Simulation summary

KVBrCl5 [Imm2] | DFT-HSE06 (remark: doubtful: the cell and its end members may not have kept one structure) | energy of mixing from KVCl6 and KVBr6 in the F-43m structure 0.469 meV/atom